DFT results

We ran PBEsol with the coupling to phonons on Ti₂Os (Cmcm, No. 63) and found that its Sommerfeld coefficient γ is 7.94 mJ/(mol K²).
We ran PBEsol with the coupling to phonons on Sr₂ZnSi₃ (Imm2, No. 44) and found that its Sommerfeld coefficient γ is 6.58 mJ/(mol K²).